Calculated properties

crystal; space group; system; theory; remark; result
cubic SrTiO3; Pm-3m; Ni on Sr's site, in the growth that favours it most; r²SCAN with HSE06 band edges; The perfect crystal gains by a distortion that a defect or a carrier set off in another calculation, so it is probably unstable at 0 K, and these numbers are for the undistorted form; "ΔE_f(q = +2) with the Fermi energy at the VBM -0.77 eV; ΔE_f(q = +1) with the Fermi energy at the VBM -0.04 eV"
amorphous Fe57B23Ta20; -; -; r2SCAN; "a learned potential made the glass; the density missed its lab check"; "mean coordination by solid-angle shells 11.930; mean bond length by solid-angle shells 2.535 Å"
AgAu₂Zn; Cmmm; 197Au Mössbauer spectroscopy; r2SCAN; -; "Au quadrupole splitting 0.98 mm/s; Au-site V_zz 8.02 ×10²¹ V/m²; (V_xx − V_yy)/V_zz at the Au site 0.97"
In0.25Al0.75N/In0.125Ga0.875N on GaN(0001); -; -; HSE06 with spin–orbit coupling; the electron barrier from the first layer into the second missed its lab check; electron barrier from In₀.₂₅Al₀.₇₅N into In₀.₁₂₅Ga₀.₈₇₅N -0.355 eV